First-principles data

With rev-vdW-DF2, we obtain for cyclo[C(CCH)CCHCHCH]* → cyclo[C(CC)CCHCHCH]* + H* on Al/Ir-terminated IrAl(110) (remark: this method missed its lab check) an activation barrier relative to the adsorbed reactant of 1.35 eV.
Calculations on the initial uptake of tetrakis(dimethylamido)hafnium after the inhibitor butanethiol (100 Pa; a full layer wherever it stays) on amorphous WO3 with 4.1 OH per nm² (a model of tungsten's native oxide) versus amorphous HfO2 with 6.7 OH per nm² (precursor at 10 Pa) with transition-state theory on rev-vdW-DF2//r2SCAN+rVV10 (no better than guessing on published processes) (remark: this method missed its lab check on sticking probabilities; first steps on ideal surfaces, not a film's selectivity; one patch of a glass that a learned potential made; the limits are for a further step that takes 1 s or no time; this approach missed its lab check on selectivity; uptake on HfO2 may be too low; uptake on oxidised W is rough) yield a log₁₀ of uptake rate on oxidized W over HfO₂ (lower limit, 150 °C) of 0.0, a log₁₀ of uptake rate on oxidized W over HfO₂ (lower limit, 250 °C) of 0.3, an upper limit of log10 of the uptake rate on oxidized W over that on HfO₂ at 150 °C of 9.2 and an upper limit of log10 of the uptake rate on oxidized W over that on HfO₂ at 250 °C of 9.6.
With scalar-relativistic r2SCAN, we obtain for the cesium–lanthanum neutral-atom pair in isolation (lab energies for Cs on stationary La, classical scattering off the repulsive wall of the lowest electronic state found) (remark: not checked against measurements) a S_n(E = 196 eV) of 670 eV Å², a S_n(E = 587 eV) of 1210 eV Å², a S_n(E = 1957 eV) of 2140 eV Å² and a S_n(E = 5870 eV) of 3370 eV Å².
With scalar-relativistic r2SCAN, we obtain for the fluorine–cadmium neutral-atom pair in isolation (lab energies for Cd on stationary F, classical scattering off the repulsive wall of the lowest electronic state found) (remark: not checked against measurements) a S_n(E = 692 eV) of 532 eV Å², a S_n(E = 2075 eV) of 939 eV Å², a S_n(E = 6917 eV) of 1570 eV Å² and a S_n(E = 20751 eV) of 2180 eV Å².
Calculations on hydrolytic cleavage of the germanium–tellurium bond of the GeTe model compound GeH₂(OH)-TeGeH₃ by H₃O⁺ in aqueous acid (microsolvated by 3 additional H2O, c(etchant) = 1 mol/L, direct path without an adduct) with LC-ωPBE-D3(BJ)/SMD//B3LYP-D4 (remark: this method missed its lab check; probably too high, as the hydronium must stay beside the bond) yield a Gibbs free energy of association of the separated reactants into the reactant complex at 25 °C of 21.7 kJ mol⁻¹, a Gibbs energy of the first transition state relative to the separated reactants (3 H transfers, 25 °C) of 103.1 kJ/mol, a free energy ΔG_int at 25 °C of the reaction intermediate prior to bond scission relative to the free reactants of 91.9 kJ mol⁻¹, a Gibbs energy of the second transition state relative to the separated reactants (Ge-O forms and Ge-Te breaks, 25 °C) of 101.0 kJ/mol and a ΔG of the product complex vs. separated reactants (25 °C) of 53.9 kJ mol⁻¹.
With r2SCAN+rVV10, we obtain for the etch step *RuCl + *Cl → RuCl2(g) (the Ru is an adatom, and takes Cl from the terrace) on Ru(0001) with 4.0×10¹⁴ Cl/cm² on its terrace (cell area 1.01 nm²) (remark: not checked against measurements; the open-shell product is less sure) a reaction energy with the separated products as the final state of 4.82 eV and a desorption energy of the gaseous product from its lowest adsorbed form found of 5.02 eV.
With ωB97M-V//PBE0-D3(BJ), we obtain for the gas-phase reaction HfF4(NH2Me) → HfF4 + MeNH2 (remark: not checked against measurements) a BDE at 298 K of 111.1 kJ mol⁻¹, a Gibbs free energy of reaction at 298 K and 1 bar of 68 kJ mol⁻¹, a Gibbs free energy of reaction at 500 K and 1 bar of 38 kJ mol⁻¹ and a Gibbs free energy of reaction at 700 K and 1 bar of 8 kJ mol⁻¹.
With transition-state theory on r2SCAN+rVV10, we obtain for the reaction Hf(NMe2)4 → C8H23HfN4* + H* (by C-H scission, on the surface's metal atoms; Hf(NMe2)4 = tetrakis(dimethylamido)hafnium) at a full inhibitor layer of butanethiol (bound by BuSH → C4H9S* + ½ H2; 5.6 per nm²) on clean (100)-oriented TiN surface (1.78 nm² surface unit cell, gas-phase pressure of 10 Pa) (remark: not checked against measurements; from a constrained structure, not a true saddle; its electronic state is in doubt; the final products' energy is unknown; the inhibitors move aside, over an unknown barrier; the reference layer relaxed to a lower form; with estimated vibrations) a log10 of the site-normalised net rate (s⁻¹) at 150 °C, parallel reactions not considered of -65.7, a log10 of the site-normalised net rate (s⁻¹) at 250 °C, parallel reactions not considered of -54.6 and a log10 of the site-normalised net rate (s⁻¹) at 350 °C, parallel reactions not considered of -47.0.
Calculations on a free-standing [110] NW (diameter 1.65 nm) of tetragonal WSi₂ (tungsten silicide) (space group I4/mmm) (wire stoichiometry W₂₄Si₄₈, 72-atom 1D unit cell, axial current, 300 K, resolved by projection on spheres around the atoms) with DFT (r2SCAN) (remark: magnetic here, unlike the bulk, perhaps spuriously; functionals differ widely on its moments; its moments gain little, and may vanish with more k-points; the k-mesh may miscount a channel) yield a relative contribution of under-coordinated atoms to the ballistic conductance of 67.0 %.
With binary-encounter-Bethe (BEB) theory on Hartree-Fock orbitals with an ωB97M-V threshold, we obtain for gaseous MoCpF (name: (cyclopentadienyl)fluoromolybdenum) (remark: not checked against measurements; Hartree-Fock's electronic state may differ from DFT's) a 50 eV total electron ionisation (EI) cross-section of 15.2 Å², a 70 eV total electron ionisation (EI) cross-section of 16.3 Å², a 100 eV total electron ionisation (EI) cross-section of 16.1 Å², a 200 eV total electron ionisation (EI) cross-section of 13.1 Å², a 500 eV total electron ionisation (EI) cross-section of 7.86 Å² and a 1000 eV total electron ionisation (EI) cross-section of 4.81 Å².
With RPBE on rescaled r2SCAN geometries, we obtain for B bound to the Ti vacancy in orthorhombic TiSi₂ (titanium disilicide) (space group Fddd) (B coordination: 4 Si + 2 Ti) (remark: not checked against measurements) a binding energy of interstitial boron to the vacancy excluding ZPE (positive for attraction) of 0.29 eV and a B–vacancy binding energy (relative to interstitial B, positive for attraction, with r2SCAN ZPE correction) of 0.29 eV.
With LAK on r2SCAN geometries, we obtain for an O atom (bonded to 1 In, 1 Ga and 1 Zn at 1.82 to 2.08 Å) in amorphous In-Ga-Zn oxide (In:Ga:Zn = 3:1:2) (defect-free, quenched sample 5) (remark: such values missed their lab check; a learned potential made the glass) a ¹⁷O quadrupolar coupling constant C_Q of 5.20 MHz.
With HSE06 + Boltzmann transport with a constant relaxation time, we obtain for hexagonal Ni₂CaSi (space group P6₃/mmc) (r2SCAN-optimized geometry) (remark: the same calculation in r2SCAN missed its lab check on Hall coefficients for a constant mean free path; so anisotropic that a polycrystal's value can lie far from the mean) an ordinary Hall effect (OHE) coefficient in a weak a-axis magnetic field at 295 K (negative for electrons) of -1.71 ×10⁻¹⁰ m³/C, an ordinary Hall resistivity per unit field ρ_H/B at 295 K for weak B along c (negative for electron-like conduction) of 1.11 ×10⁻¹⁰ m³/C and a direction-averaged initial slope dρ_H/dB of the ordinary Hall resistivity at 295 K (negative if electron-like) of -0.770 ×10⁻¹⁰ m³/C.
Calculations on polar orthorhombic HfO₂ (space group 29) with cation-site Al at 6.25% and compensating O vacancies on 1.56% of the O sublattice (ε = -2% (biaxial), (111) film, Hf₃₀Al₂O₆₃ SQS supercell, uniform P reversal, spacer and polar layers trading places) with r2SCAN+rVV10 (remark: not checked against measurements; the polar phase is strongly distorted) yield a ΔE between final and initial polarization states, E_final − E_initial, with dopants kept on their original sites of 13.0 meV per formula unit, a switched charge density along c divided by two (P_s) of 38.3 μC/cm² and an out-of-plane P_s of 23.1 μC/cm².
Calculations on surface-bound Ta(CH₃)₃ on aluminum-terminated Al₃Ta(110) with r2SCAN+rVV10//rev-vdW-DF2 (remark: the same calculation in rev-vdW-DF2 missed its lab check) yield an energy of formation from Ta(s), CH₄(g) and H₂(g) of 2.07 eV.
Calculations on Al replacing Si in zinc-blende Ge₀.₅Si₀.₅ with hybrid DFT (HSE06) yield a nearest-neighbour Al–Ge distance, charge state 0 of 2.42 Å and an off-centre displacement of the Al atom at charge 0 of 0.01 Å.